First-principles data

Crystal, System, Method, Remark, Total energy relative to the ferroelectric orthorhombic (Pca2_1) film [meV per formula unit]
m-phase Hf0.5Zr0.5O2 (P21/c) with a titanium content of 12.5% of all cations, "epitaxially strained to the (001) plane of the polar phase at +2% biaxial strain, in its own lowest-energy orientation, single Hf14Zr14Ti4O64 SQS", DFT-LDA, not checked against measurements, -77.0